{"compound": "Ru(acac)3* → Ru(acac)2* + acac* on Ru(0001)", "system": "acac: acetylacetonate", "method": "r2SCAN+rVV10//rev-vdW-DF2", "remark": "the same calculation in rev-vdW-DF2 missed its lab check; an adsorbed state has a lower form, perhaps behind a barrier; DFT didn't follow the whole path", "activation barrier relative to the adsorbed reactant [eV]": 0.37}
{"compound": "loss of one I atom from adsorbed MoOI to the Mo(321) surface, leaving MoO* and I*", "method": "optB88-vdW//rev-vdW-DF2", "remark": "the same calculation in rev-vdW-DF2 missed its lab check; an earlier saddle may be higher", "activation barrier relative to the adsorbed reactant [eV]": 0.08}